{"formula": "pristine RuAl (110) facet", "case": "C atom (in C2H6Al; bonded to 3 H and Al, and to Ru of the surface) of reacted AlMe2Cl (split into C2H6Al (on Ru) and Cl (on Al and Ru)), coverage 1.00 per nm²", "xc": "r²SCAN+rVV10", "remark": "other products may be lower", "shortest bond length C-H [Å]": 1.09, "longest bond length C-H [Å]": 1.10, "bond length C-Al [Å]": 2.16, "bond length C-Ru (to the surface) [Å]": 2.32, "height above the adsorbate-free surface's top heavy atom [Å]": 2.4}
{"formula": "bare Cu(111) slab", "case": "C atom (bonded to 3 H and In; one of 3 alike) of intact adsorbed InMe3, coverage 1.14 per nm²", "xc": "r²SCAN+rVV10", "remark": "at best metastable, as a reacted form is lower", "shortest bond length C-H [Å]": 1.09, "longest bond length C-H [Å]": 1.10, "bond length C-In [Å]": 2.22, "height above the adsorbate-free surface's top heavy atom [Å]": 3.0}
{"formula": "bare Ru(0001)", "case": "C atom (bonded to 3 H and N; one of 6 alike) of intact adsorbed ZrCp(NMe2)3, coverage 0.99 per nm²", "xc": "r²SCAN+rVV10", "shortest bond length C-H [Å]": 1.09, "longest bond length C-H [Å]": 1.12, "bond length C-N [Å]": 1.46, "height above the adsorbate-free surface's top heavy atom [Å]": 2.7}
{"formula": "pristine TiN (100) facet", "case": "C atom (in C3H8N; bonded to 3 H and N) of the adsorbed product of the step Hf(NEtMe)4 → Hf(NEtMe)3* + NEtMe*, coverage 0.86 per nm²", "xc": "r²SCAN+rVV10", "remark": "the product may have lower forms", "shortest bond length C-H [Å]": 1.10, "longest bond length C-H [Å]": 1.11, "bond length C-N [Å]": 1.44, "height above the adsorbate-free surface's top heavy atom [Å]": 2.9}
{"formula": "hydroxyl-covered monoclinic HfO2(-111) with OH densities of 2.3 nm⁻² (terminal) and 2.3 nm⁻² (bridging)", "case": "C atom (bonded to 2 H, N and C) of intact adsorbed (3-aminopropyl)triethoxysilane, coverage 0.76 per nm²", "xc": "r²SCAN+rVV10", "remark": "partly dissociated, with a bond stretched by over 18%; a bond of the surface opens", "shortest bond length C-H [Å]": 1.09, "longest bond length C-H [Å]": 1.10, "bond length C-N [Å]": 1.48, "bond length C-C [Å]": 1.53, "height above the adsorbate-free surface's top heavy atom [Å]": 1.7}
{"formula": "dried amorphous SiO2, with strained, exposed Si and 1.4 free OH per nm²", "case": "C atom (in CH3AlCl; bonded to 3 H and Al) of reacted AlMe2Cl (split into CH3AlCl (on O) and CH3 (on Si)), coverage 0.69 per nm²", "xc": "r²SCAN+rVV10", "remark": "one small patch, and a learned potential made the glass; the surface is metastable, as it has a lower form; other products may be lower", "shortest bond length C-H [Å]": 1.09, "longest bond length C-H [Å]": 1.10, "bond length C-Al [Å]": 1.93, "height above the adsorbate-free surface's top heavy atom [Å]": 1.9}
{"formula": "bare Mo(110) slab", "case": "C atom (bonded to 2 H, C and Ga, and to Mo of the surface; one of 2 alike) of intact adsorbed GaEt3, coverage 0.89 per nm²", "xc": "r²SCAN+rVV10", "remark": "at best metastable, as a reacted form is lower", "shortest bond length C-H [Å]": 1.09, "longest bond length C-H [Å]": 1.14, "bond length C-C [Å]": 1.52, "bond length C-Ga [Å]": 2.03, "bond length C-Mo (to the surface) [Å]": 2.64, "height above the adsorbate-free surface's top heavy atom [Å]": 2.7}
{"formula": "Ir(111) with one fcc-bound O atom per four top-layer Ir atoms (2×2 periodicity)", "case": "C atom (bonded to 3 H and N; C-N 1.36 Å; one of 2 alike) of intact adsorbed HfCp(NMe2)3, coverage 0.98 per nm²", "xc": "r²SCAN+rVV10", "shortest bond length C-H [Å]": 1.09, "longest bond length C-H [Å]": 1.27, "height above the adsorbate-free surface's top heavy atom [Å]": 1.7}
{"formula": "bare AlN(10-10)", "case": "C atom (in C2H5O; bonded to 3 H and C) of reacted EtOH (split into C2H5O (on Al) and H (on N)), coverage 1.08 per nm²", "xc": "r²SCAN+rVV10", "remark": "other products may be lower", "shortest bond length C-H [Å]": 1.09, "longest bond length C-H [Å]": 1.11, "bond length C-C [Å]": 1.53, "height above the adsorbate-free surface's top heavy atom [Å]": 2.4}
{"formula": "bare Si(100), with buckled dimers (p(2×2))", "case": "C atom (in C2H6N; bonded to 3 H and N; 1.7 Å above the adsorbate-free surface's top heavy atom) of reacted Sn(NMe2)4 (split into C6H18N3Sn (on Si) and C2H6N (on Si)), coverage 0.85 per nm²", "xc": "r²SCAN+rVV10", "remark": "other products may be lower", "shortest bond length C-H [Å]": 1.09, "longest bond length C-H [Å]": 1.10, "bond length C-N [Å]": 1.45}
{"formula": "bare (001) surface of C54-TiSi2", "case": "C atom (bonded to 3 H and In, and to Ti of the surface) of intact adsorbed InMe3, coverage 0.64 per nm²", "xc": "r²SCAN+rVV10", "remark": "the thin slab distorts; the surface is metastable, as it has a lower form; at best metastable, as a reacted form is lower", "shortest bond length C-H [Å]": 1.09, "longest bond length C-H [Å]": 1.11, "bond length C-In [Å]": 2.40, "bond length C-Ti (to the surface) [Å]": 2.29, "height above the adsorbate-free surface's top heavy atom [Å]": 2.4}
{"formula": "bare β-Si3N4(0001)", "case": "C atom (in C2H5Zn; bonded to 2 H, C and Zn, and to Si of the surface) of reacted ZnEt2 (split into C2H5Zn (on N and Si) and C2H5 (on Si)), coverage 0.67 per nm²", "xc": "r²SCAN+rVV10", "remark": "the surface is metastable, as it has a lower form; other products may be lower", "shortest bond length C-H [Å]": 1.09, "longest bond length C-H [Å]": 1.13, "bond length C-C [Å]": 1.54, "bond length C-Zn [Å]": 2.38, "bond length C-Si (to the surface) [Å]": 1.95, "height above the adsorbate-free surface's top heavy atom [Å]": 1.5}
{"formula": "bare W(110) slab", "case": "C atom (in C4H10Ga; bonded to 2 H, C and Ga) of reacted GaEt3 (split into C4H10Ga (on W) and C2H5 (on W)), coverage 0.88 per nm²", "xc": "r²SCAN+rVV10", "remark": "other products may be lower", "shortest bond length C-H [Å]": 1.09, "longest bond length C-H [Å]": 1.10, "bond length C-C [Å]": 1.53, "bond length C-Ga [Å]": 1.99, "height above the adsorbate-free surface's top heavy atom [Å]": 3.7}
{"formula": "bare Co(0001)", "case": "C atom (in C2H5; bonded to 3 H and C) of reacted GaEt3 (split into C4H10Ga (on Co) and C2H5 (on Co)), coverage 1.19 per nm²", "xc": "r²SCAN+rVV10", "remark": "other products may be lower", "shortest bond length C-H [Å]": 1.09, "longest bond length C-H [Å]": 1.10, "bond length C-C [Å]": 1.54, "height above the adsorbate-free surface's top heavy atom [Å]": 2.8}
{"formula": "hydroxyl-covered (0001) face of alpha-Al2O3 bearing 15.3 bridged OH groups per square nanometre", "case": "C atom (in C6H17HfN2O; bonded to 3 H and N; one of 2 alike) of the adsorbed product of the step O-Hf(NEtMe)3* + H2O → O-Hf(NEtMe)2(OH)* + HNEtMe (earlier: Hf(NEtMe)4 binds at O-H and loses NEtMe as HNEtMe), coverage 0.73 per nm²", "xc": "r²SCAN+rVV10", "remark": "the product may have lower forms", "shortest bond length C-H [Å]": 1.09, "longest bond length C-H [Å]": 1.10, "bond length C-N [Å]": 1.45, "height above the adsorbate-free surface's top heavy atom [Å]": 2.8}
{"formula": "bare GaN(10-10)", "case": "C atom (in CH3; bonded to 3 H, and to N of the surface) of reacted InMe3 (split into CH3In (on Ga and N), CH3 (on N) and CH3 (on Ga)), coverage 1.01 per nm²", "xc": "r²SCAN+rVV10", "remark": "other products may be lower", "shortest bond length C-H [Å]": 1.09, "longest bond length C-H [Å]": 1.11, "bond length C-N (to the surface) [Å]": 1.48, "height above the adsorbate-free surface's top heavy atom [Å]": 1.4}
{"formula": "bare Si0.5Ge0.5(100) in the p(2×2) buckled-dimer reconstruction", "case": "C atom (in C2H6N; bonded to 3 H and N; one of 2 alike) of reacted SiMe2(NMe2)2 (split into C4H12NSi (on Ge and Si) and C2H6N (on Si)), coverage 0.82 per nm²", "xc": "r²SCAN+rVV10", "remark": "one random arrangement of the alloy; other products may be lower", "shortest bond length C-H [Å]": 1.09, "longest bond length C-H [Å]": 1.10, "bond length C-N [Å]": 1.45, "height above the adsorbate-free surface's top heavy atom [Å]": 1.5}
{"formula": "bare Rh(111) slab", "case": "C atom (bonded to 3 H and Al, and to Rh of the surface) of intact adsorbed AlMe2(OiPr), coverage 1.01 per nm²", "xc": "r²SCAN+rVV10", "remark": "partly dissociated, with a bond stretched by over 18%; at best metastable, as a reacted form is lower", "shortest bond length C-H [Å]": 1.09, "longest bond length C-H [Å]": 1.11, "bond length C-Al [Å]": 2.33, "bond length C-Rh (to the surface) [Å]": 2.14, "height above the adsorbate-free surface's top heavy atom [Å]": 2.2}
{"formula": "clean amorphous InGaZnO4 surface", "case": "C atom (bonded to 2 H and 2 C) of intact adsorbed (3-dimethylaminopropyl)dimethylindium, coverage 0.86 per nm²", "xc": "r²SCAN+rVV10", "remark": "one small patch, and a learned potential made the glass; partly dissociated, with a bond stretched by over 18%; at best metastable, as a reacted form is lower", "shortest bond length C-H [Å]": 1.09, "longest bond length C-H [Å]": 1.10, "shortest bond length C-C [Å]": 1.52, "longest bond length C-C [Å]": 1.53, "height above the adsorbate-free surface's top heavy atom [Å]": 0.7}
{"formula": "(0001) surface of 4H-SiC with every top-layer Si atom terminated by a single OH", "case": "C atom (in C8H25HfN4; bonded to 3 H and N; one of 8 alike) of reacted Hf(NMe2)4 (turned into C8H25HfN4 (with H from the slab, on O)), coverage 1.02 per nm²", "xc": "r²SCAN+rVV10", "remark": "an idealized termination; other products may be lower", "shortest bond length C-H [Å]": 1.09, "longest bond length C-H [Å]": 1.10, "bond length C-N [Å]": 1.45, "height above the adsorbate-free surface's top heavy atom [Å]": 2.6}
{"formula": "gaseous (dimethylamino)silane (SiH3(NMe2))", "case": "C atom (bonded to 3 H and N; one of 2 alike), isolated molecule", "xc": "r²SCAN+rVV10", "shortest bond length C-H [Å]": 1.09, "longest bond length C-H [Å]": 1.10, "bond length C-N [Å]": 1.45}
{"formula": "gaseous 2,2,2-trifluoroethanol (CF3CH2OH)", "case": "C atom (bonded to 2 H, O and C), isolated molecule", "xc": "r²SCAN+rVV10", "shortest bond length C-H [Å]": 1.09, "longest bond length C-H [Å]": 1.10, "bond length C-O [Å]": 1.40, "bond length C-C [Å]": 1.51}
{"formula": "gaseous trimethylaluminium (AlMe3)", "case": "C atom (bonded to 3 H and Al; one of 3 alike), isolated molecule", "xc": "r²SCAN+rVV10", "shortest bond length C-H [Å]": 1.09, "longest bond length C-H [Å]": 1.10, "bond length C-Al [Å]": 1.95}